{"compound": "P42/nmc ZrO2 containing 6.25 cation% Sn and non-compensating O vacancies on 3.12% of the O sublattice", "system": "fully relaxed Zr30Sn2O62 supercell, one special quasi-random structure", "method": "r2SCAN meta-GGA", "remark": "the same calculation in r2SCAN+rVV10 missed its lab check", "energy relative to the polar Pca21 phase [meV per formula unit]": 9.0}
{"compound": "antipolar orthorhombic (Pbca) ZrO2 with Ba on 3.12% of the cation sites and compensating vacancies on 1.56% of the O sites", "system": "stress-free, one quasi-random Zr31BaO63 cell", "method": "r2SCAN meta-GGA", "remark": "not checked against measurements", "energy relative to the polar Pca21 phase [meV per formula unit]": -11.2}
{"compound": "monoclinic (P21/c) Hf0.5Zr0.5O2 with Ti on 25% of the cation sites", "system": "stress-free, one quasi-random Hf12Zr12Ti8O64 cell", "method": "DFT-LDA", "remark": "not checked against measurements", "energy relative to the polar Pca21 phase [meV per formula unit]": -65.1}
{"compound": "Hf0.25Zr0.75O2 in the antipolar orthorhombic Pbca structure with a non-compensated O vacancy content of 1.56% (per O site)", "system": "fully relaxed Zr24Hf8O63 supercell, one special quasi-random structure", "method": "DFT-LDA", "remark": "not checked against measurements", "energy relative to the polar Pca21 phase [meV per formula unit]": -15.7}
{"compound": "monoclinic (P21/c) ZrO2 with Mg on 6.25% of the cation sites and compensating vacancies on 3.12% of the O sites", "system": "stress-free, one quasi-random Zr30Mg2O62 cell", "method": "r2SCAN meta-GGA", "remark": "not checked against measurements", "energy relative to the polar Pca21 phase [meV per formula unit]": -52.8}
{"compound": "antipolar orthorhombic (Pbca) ZrO2 with Ge on 6.25% of the cation sites and uncompensated vacancies on 3.12% of the O sites", "system": "stress-free, one quasi-random Zr30Ge2O62 cell", "method": "r2SCAN+rVV10", "remark": "not checked against measurements", "energy relative to the polar Pca21 phase [meV per formula unit]": -5.0}
{"compound": "monoclinic (P21/c) Hf0.5Zr0.5O2 with La on 6.25% and Ge on 3.12% of cation sites and compensating vacancies on 1.56% of O sites", "system": "fully relaxed Zr15Hf14La2GeO63 supercell, one special quasi-random structure", "method": "DFT-LDA", "remark": "not checked against measurements", "energy relative to the polar Pca21 phase [meV per formula unit]": -21.3}
{"compound": "O-deficient, La-doped monoclinic Hf0.5Zr0.5O2 (P21/c), 18.8% of cation sites holding La and 4.69% of O sites empty for charge neutrality", "system": "fully relaxed Hf13Zr13La6O61 supercell, one special quasi-random structure", "method": "r2SCAN meta-GGA", "remark": "not checked against measurements; the polar phase is strongly distorted", "energy relative to the polar Pca21 phase [meV per formula unit]": 11.5}
{"compound": "antipolar o-phase (Pbca) of Hf0.5Zr0.5O2 in which N replaces 6.25% of the host anions and charge-balancing vacancies take up 3.12% of the O sublattice", "system": "fully relaxed Hf16Zr16O58N4 supercell, one special quasi-random structure", "method": "r2SCAN+rVV10", "remark": "not checked against measurements", "energy relative to the polar Pca21 phase [meV per formula unit]": 4.5}
{"compound": "antipolar orthorhombic (Pbca) HfO2 with Al on 12.5% of the cation sites and compensating vacancies on 3.12% of the O sites, with the dopants filling adjacent cation planes in turn, normal to the polar phase's c axis", "system": "Hf28Al4O62 supercell, cell shape and volume relaxed to zero stress", "method": "GGA-PBEsol", "remark": "not checked against measurements", "energy relative to the polar Pca21 phase [meV per formula unit]": 11.6}
{"compound": "P42/nmc-phase HfO2 whose cation sites are 12.5% Er and whose O sites are 3.12% vacant, the vacancies compensating the dopant", "system": "fully relaxed Hf28Er4O62 supercell, one special quasi-random structure", "method": "r2SCAN+rVV10", "remark": "this method missed its lab check; the tetragonal cell is distorted, and is tetragonal only on average", "energy relative to the polar Pca21 phase [meV per formula unit]": -6.8}
{"compound": "nonpolar orthorhombic Pbcn polymorph of HfO2 at cation fractions of 6.25% Ca and 6.25% Mo", "system": "fully relaxed Hf28Ca2Mo2O64 supercell, one special quasi-random structure", "method": "HSE06 on r2SCAN+rVV10 geometries", "remark": "not checked against measurements", "energy relative to the polar Pca21 phase [meV per formula unit]": -19.2}
{"compound": "Co-doped orthorhombic Pbcn HfO2 with 9.38% of cation sites doped and charge-compensating O vacancies on 4.69% of O sites", "system": "fully relaxed Hf29Co3O61 supercell, one special quasi-random structure", "method": "GGA-PBEsol", "remark": "not checked against measurements", "energy relative to the polar Pca21 phase [meV per formula unit]": 106.2}
{"compound": "antipolar orthorhombic (Pbca) ZrO2 with La on 12.5% of the cation sites, Ti on 6.25% of the cation sites and compensating vacancies on 3.12% of the O sites", "system": "stress-free, one quasi-random Zr26La4Ti2O62 cell", "method": "r2SCAN+rVV10", "remark": "not checked against measurements; the polar phase is strongly distorted", "energy relative to the polar Pca21 phase [meV per formula unit]": -16.3}
{"compound": "antipolar Pbca phase of Hf0.5Zr0.5O2 with La and Ta substituted on 6.25% and 6.25% of the cation sites, respectively", "system": "fully relaxed Hf14Zr14La2Ta2O64 supercell, one special quasi-random structure", "method": "r2SCAN+rVV10", "remark": "not checked against measurements", "energy relative to the polar Pca21 phase [meV per formula unit]": -16.8}
{"compound": "P21/c ZrO2 with 6.25% of the cations replaced by Al and 6.25% by Ta", "system": "fully relaxed Zr28Al2Ta2O64 supercell, one special quasi-random structure", "method": "DFT-LDA", "remark": "not checked against measurements", "energy relative to the polar Pca21 phase [meV per formula unit]": -40.4}
{"compound": "tetragonal Hf0.5Zr0.5O2 in P42/nmc with Al at 6.25% of the cation sites, compensating O vacancies at 1.56% and non-compensating O vacancies at 1.56% of the O sites", "system": "fully relaxed Hf15Zr15Al2O62 supercell, one special quasi-random structure", "method": "GGA-PBEsol", "remark": "the same calculation in r2SCAN+rVV10 missed its lab check", "energy relative to the polar Pca21 phase [meV per formula unit]": 23.4}
{"compound": "ZrO2 in the monoclinic P21/c phase, Ga substituting on 12.5% of cation sites and F on 6.25% of anion sites", "system": "fully relaxed Zr28Ga4O60F4 supercell, one special quasi-random structure", "method": "DFT-LDA", "remark": "not checked against measurements", "energy relative to the polar Pca21 phase [meV per formula unit]": -31.4}
{"compound": "Pbcn-phase Hf0.5Zr0.5O2 with Te substituting 12.5% of the cations", "system": "fully relaxed Hf14Zr14Te4O64 supercell, one special quasi-random structure", "method": "r2SCAN meta-GGA", "remark": "not checked against measurements", "energy relative to the polar Pca21 phase [meV per formula unit]": 49.4}
{"compound": "antipolar orthorhombic (Pbca) Hf0.5Zr0.5O2 with Y on 12.5% of the cation sites and Nb on 12.5% of the cation sites", "system": "stress-free, one quasi-random Hf12Zr12Y4Nb4O64 cell", "method": "GGA-PBEsol", "remark": "not checked against measurements", "energy relative to the polar Pca21 phase [meV per formula unit]": -10.5}
{"compound": "yttrium–germanium co-doped tetragonal ZrO2 (P42/nmc), on 6.25% and 3.12% of cation sites respectively, with 1.56% of O sites vacant as compensation", "system": "fully relaxed Zr29Y2GeO63 supercell, one special quasi-random structure", "method": "HSE06 on r2SCAN+rVV10 geometries", "remark": "the same calculation in r2SCAN+rVV10 missed its lab check", "energy relative to the polar Pca21 phase [meV per formula unit]": -19.2}
{"compound": "gallium–scandium co-doped tetragonal Hf0.5Zr0.5O2 (P42/nmc), on 3.12% and 3.12% of cation sites respectively, with 1.56% of O sites vacant as compensation", "system": "fully relaxed Hf15Zr15GaScO63 supercell, one special quasi-random structure", "method": "DFT-LDA", "remark": "the same calculation in r2SCAN+rVV10 missed its lab check", "energy relative to the polar Pca21 phase [meV per formula unit]": 9.0}
{"compound": "antipolar Pbca phase of Hf0.5Zr0.5O2 with Gd and Ta substituted on 6.25% and 6.25% of the cation sites, respectively", "system": "fully relaxed Hf14Zr14Gd2Ta2O64 supercell, one special quasi-random structure", "method": "DFT-LDA", "remark": "not checked against measurements", "energy relative to the polar Pca21 phase [meV per formula unit]": -16.2}
{"compound": "antipolar orthorhombic (Pbca) HfO2 with Lu on 6.25% of the cation sites and Nb on 6.25% of the cation sites", "system": "stress-free, one quasi-random Hf28Lu2Nb2O64 cell", "method": "r2SCAN+rVV10", "remark": "not checked against measurements", "energy relative to the polar Pca21 phase [meV per formula unit]": -18.2}
{"compound": "monoclinic ZrO2 (P21/c) with compensating vacancies on 1.56% of the O sites and 6.25 cat.% Y successively filling adjacent cation planes perpendicular to the b axis of the polar phase", "system": "Zr30Y2O63 supercell, cell shape and volume relaxed to zero stress", "method": "GGA-PBEsol", "remark": "not checked against measurements", "energy relative to the polar Pca21 phase [meV per formula unit]": -45.4}
{"compound": "manganese-doped HfO2, antipolar orthorhombic phase (Pbca), 9.38% of cation sites doped, 4.69% of oxygen sites vacant as compensation", "system": "fully relaxed Hf29Mn3O61 supercell, one special quasi-random structure", "method": "GGA-PBEsol", "remark": "not checked against measurements; the polar phase is strongly distorted", "energy relative to the polar Pca21 phase [meV per formula unit]": -8.8}
{"compound": "tetragonal (P42/nmc) Hf0.5Zr0.5O2 doped with 6.25 at.% Te (cation basis)", "system": "fully relaxed Hf15Zr15Te2O64 supercell, one special quasi-random structure", "method": "HSE06 on r2SCAN+rVV10 geometries", "remark": "the same calculation in r2SCAN+rVV10 missed its lab check", "energy relative to the polar Pca21 phase [meV per formula unit]": 66.7}
{"compound": "P42/nmc-phase HfO2 whose cation sites are 6.25% B and whose O sites are 1.56% vacant, the vacancies compensating the dopant", "system": "fully relaxed Hf30B2O63 supercell, one special quasi-random structure", "method": "r2SCAN+rVV10", "remark": "this method missed its lab check; the tetragonal cell is distorted, and is tetragonal only on average", "energy relative to the polar Pca21 phase [meV per formula unit]": 16.1}
{"compound": "tetragonal (P42/nmc) HfO2 with Si on 6.25% of the cation sites and uncompensated vacancies on 1.56% of the O sites", "system": "stress-free, one quasi-random Hf30Si2O63 cell", "method": "r2SCAN+rVV10", "remark": "this method missed its lab check; the tetragonal cell is distorted, and is tetragonal only on average", "energy relative to the polar Pca21 phase [meV per formula unit]": -5.7}
{"compound": "lanthanum–yttrium co-doped tetragonal ZrO2 (P42/nmc), on 3.12% and 3.12% of cation sites respectively, with 1.56% of O sites vacant as compensation", "system": "fully relaxed Zr30LaYO63 supercell, one special quasi-random structure", "method": "HSE06 on r2SCAN+rVV10 geometries", "remark": "the same calculation in r2SCAN+rVV10 missed its lab check", "energy relative to the polar Pca21 phase [meV per formula unit]": 5.9}
{"compound": "monoclinic (P21/c) Hf0.25Zr0.75O2 with uncompensated vacancies on 4.69% of the O sites", "system": "stress-free, one quasi-random Zr24Hf8O61 cell", "method": "HSE06 on r2SCAN+rVV10 geometries", "remark": "not checked against measurements", "energy relative to the polar Pca21 phase [meV per formula unit]": -54.0}
{"compound": "monoclinic (P21/c) ZrO2 with Y on 12.5% of the cation sites and Mo on 6.25% of the cation sites", "system": "stress-free, one quasi-random Zr26Y4Mo2O64 cell", "method": "GGA-PBEsol", "remark": "not checked against measurements", "energy relative to the polar Pca21 phase [meV per formula unit]": -39.8}